Simulation summary

SOGGA predicts that Pb substituting for Bi in PtPd4Bi in C2/m (1 in 6) (remark: doubtful: it includes the strain energy of another functional's geometry) has a substitutional energy of 0.05 eV.